## NbAl3 (I4/mmm), D022 structure, in tension along [100], other stresses relaxed
RPBE results
true tensile stress at 1% strain: 1.99 GPa
true tensile stress at 2.5% strain: 4.90 GPa
true tensile stress at 5% strain: 9.48 GPa
true tensile stress at 7.5% strain: 13.6 GPa
true tensile stress at 10% strain: 17.1 GPa
true tensile stress at 12.5% strain: 19.7 GPa

## HfN (Fm-3m), in tension along [110], other stresses relaxed
r2SCAN meta-GGA results
true tensile stress at 1% strain: 3.83 GPa
true tensile stress at 2.5% strain: 9.17 GPa
true tensile stress at 5% strain: 17.2 GPa
true tensile stress at 7.5% strain: 24.3 GPa
true tensile stress at 10% strain: 30.5 GPa
true tensile stress at 12.5% strain: 35.6 GPa

## Ru (P63/mmc), ordered alloy formed by replacing 1 out of every 16 Ru atoms with Hf, neutral Ru15Hf cell of symmetry P-6m2, in tension along [0001], other stresses relaxed
RPBE results
true tensile stress at 1% strain: 4.41 GPa
true tensile stress at 2.5% strain: 10.5 GPa
true tensile stress at 5% strain: 19.2 GPa
true tensile stress at 7.5% strain: 26.1 GPa
true tensile stress at 10% strain: 29.9 GPa
true tensile stress at 12.5% strain: 30.5 GPa

## CdS (F-43m), in tension along [100], other stresses relaxed
RPBE results
remark: past the first instability in r2SCAN
true tensile stress at 40% strain: 17.2 GPa
true tensile stress at 42.5% strain: 17.8 GPa
true tensile stress at 45% strain: 18.3 GPa
true tensile stress at 47.5% strain: 18.6 GPa
true tensile stress at 50% strain: 18.8 GPa
true tensile stress at 52.5% strain: 18.9 GPa

## ZrN (Fm-3m), in tension along [110], other stresses relaxed
r2SCAN meta-GGA results
remark: past the first instability in r2SCAN
true tensile stress at 22.5% strain: 43.6 GPa
true tensile stress at 25% strain: 44.1 GPa
true tensile stress at 27.5% strain: 44.8 GPa
true tensile stress at 30% strain: 45.1 GPa
true tensile stress at 32.5% strain: 45.5 GPa
true tensile stress at 35% strain: 45.7 GPa

## HfO2 (Pca21), polar orthorhombic structure, axes b < c < a, in tension along [010], other stresses relaxed
GGA-PBEsol results
true tensile stress at 15% strain: 40.9 GPa
true tensile stress at 17.5% strain: 40.1 GPa
true tensile stress at 20% strain: 28.7 GPa

## SiC (F-43m), under a constant hydrostatic pressure of 8 GPa, in tension along [100], other stresses relaxed, stress and strain counted from the hydrostatic state
r2SCAN meta-GGA results
true tensile stress at 30% strain: 107.0 GPa
true tensile stress at 32.5% strain: 110.2 GPa
true tensile stress at 35% strain: 111.2 GPa
true tensile stress at 37.5% strain: 109.6 GPa
true tensile stress at 40% strain: 106.0 GPa

## CuAl2 (I4/mcm), C16 structure, in tension along [110], other stresses relaxed
r2SCAN meta-GGA results
remark: the structure may change to another form before the highest stress; past the first instability in r2SCAN
true tensile stress at 27.5% strain: 14.1 GPa